Q: What does transition-state theory on optB88-vdW//r2SCAN+rVV10 give for the reaction [C6H4N3]* + Hf(NMe2)4 → NMe2* + [C6H4N3]Hf(NMe2)3 (Hf(NMe2)4 = tetrakis(dimethylamido)hafnium) at a full inhibitor layer of benzotriazole (bound by benzotriazole + OH* → C6H4N3* + H2O; 2.1 per nm²) on amorphous SiO2 film surface with an areal OH density of 4.1/nm² (cell footprint 1.45 nm², gas pressure set to 10 Pa) (remark: not checked against measurements; an unconfirmed saddle; one patch of a glass that a learned potential made; the slab has a lower form; with estimated vibrations)?
A: The log10 of the rate constant of the reaction from the adsorbed state in s⁻¹ (250 °C) is 1.3.

Q: What does transition-state theory on rev-vdW-DF2//r2SCAN+rVV10 give for the reaction [C2H3O2]* + Hf(NEtMe)4 → NEtMe* + [C2H3O2]Hf(NEtMe)3* (Hf(NEtMe)4 = tetrakis(ethylmethylamido)hafnium) at a full inhibitor layer of acetic acid (bound by AcOH → C2H3O2* + ½ H2; 7.6 per nm²) on pristine Ru(0001) (cell footprint 1.57 nm², gas pressure set to 10 Pa) (remark: not checked against measurements; a surface atom is drawn up, over an unknown barrier; from a constrained structure, not a true saddle; with estimated vibrations)?
A: The log10 of the rate constant of the reaction from the adsorbed state in s⁻¹ (250 °C) is -54.0.

Q: What does transition-state theory on optB88-vdW//r2SCAN+rVV10 give for the reaction Hf(NEtMe)4 → Hf(NEtMe)3* + NEtMe* (Hf(NEtMe)4 = tetrakis(ethylmethylamido)hafnium) at a full inhibitor layer of 3-hexyne (bound by hexyne → C6H9* + ½ H2; 3.4 per nm²) on pristine W(110) (cell footprint 1.48 nm², gas pressure set to 10 Pa) (remark: not checked against measurements; from a constrained structure, not a true saddle; with estimated vibrations)?
A: The log10 of the rate constant of the reaction from the adsorbed state in s⁻¹ (250 °C) is -45.7.

Task: estimate the transition-state theory on HSE06-D3(BJ)//r2SCAN+rVV10 result for the reaction MoOF3* + H2 → MoHF3(OH)* on β-Si3N4(0001) with 6.0 OH and 6.0 NH per nm², carrying the product of O-H* + MoOF4 → O-MoOF3* + HF (cell footprint 1.50 nm², gas pressure set to 10 Pa) (remark: not checked against measurements; the precursor's own reaction is doubtful; the slab has a lower form; with estimated vibrations).
Answer: log10 of the rate constant of the reaction from the adsorbed state in s⁻¹ (250 °C) -11.7

Task: estimate the transition-state theory on rev-vdW-DF2//r2SCAN+rVV10 result for the reaction HfCpCl3 → Hf(C5H5)Cl2* + Cl* (opening one of the surface's Si-Si bonds; HfCpCl3 = trichloro(cyclopentadienyl)hafnium) on Si(100)-(2×1), with one H on each dimer atom (1.18 nm² cell, gas at 10 Pa) (remark: this method missed its lab check on sticking probabilities; with estimated vibrations).
Answer: log10 of the rate constant of the reaction from the adsorbed state in s⁻¹ (250 °C) -4.1

Task: estimate the transition-state theory on rev-vdW-DF2//r2SCAN+rVV10 result for the reaction Hf(OtBu)4 → Hf(OtBu)3* + OtBu* (Hf(OtBu)4 = tetrakis(tert-butoxo)hafnium) at a full inhibitor layer of pyridine (bound by pyridine → C5H4N* + ½ H2; 4.7 per nm²), less one molecule per cell, on pristine Cu(111) (cell footprint 1.48 nm², gas pressure set to 10 Pa) (remark: not checked against measurements; a surface atom is drawn up, over an unknown barrier; from a constrained structure, not a true saddle; with estimated vibrations).
Answer: log10 of the rate constant of the reaction from the adsorbed state in s⁻¹ (250 °C) -21.6

Task: estimate the transition-state theory on optB88-vdW//r2SCAN+rVV10 result for the reaction Ru(EtCp)(dmpd) → Ru(EtCp)* + dmpd* (Ru(EtCp)(dmpd) = (2,4-dimethylpentadienyl)(ethylcyclopentadienyl)ruthenium) at a full inhibitor layer of trimethoxy(propyl)silane (bound by Si(nPr)(OMe)3 → SiC5H13O2* + CH3O*; 1.7 per nm²) on bare TiN(100) (1.78 nm² cell, gas at 10 Pa) (remark: not checked against measurements; a structure isn't fully relaxed; from a constrained structure, not a true saddle; its electronic state is in doubt; with estimated vibrations).
Answer: log10 of the rate constant of the reaction from the adsorbed state in s⁻¹ (250 °C) -35.1

Q: What does transition-state theory on rev-vdW-DF2//r2SCAN+rVV10 give for the reaction O-H* + HfCp2Me2 → O-Hf(C5H5)Me2* + CpH (HfCp2Me2 = bis(cyclopentadienyl)dimethylhafnium) on amorphous Al2O3 with 7.2 OH per nm² (1.11 nm² cell, gas at 10 Pa) (remark: this method missed its lab check on sticking probabilities; a lower path may exist; includes a surface proton's move; one patch of a glass that a learned potential made; the slab has a lower form; with estimated vibrations)?
A: The log10 of the rate constant of the reaction from the adsorbed state in s⁻¹ (250 °C) is 6.8.

Q: What does transition-state theory on HSE06-D3(BJ)//r2SCAN+rVV10 give for the reaction HfCl4 → HfCl3* + Cl* at a full inhibitor layer of butylphosphonic acid (bound by BuPO3H2 + OH* → PC4H10O3* + H2O; 3.3 per nm²) on amorphous HfO2 film surface with an areal OH density of 6.7/nm² (cell footprint 1.19 nm², gas pressure set to 10 Pa) (remark: not checked against measurements; a lower path may exist; from a constrained structure, not a true saddle; one patch of a glass that a learned potential made; the top may be a constrained point on the way into the layer; with estimated vibrations)?
A: The log10 of the rate constant of the reaction from the adsorbed state in s⁻¹ (250 °C) is 3.2.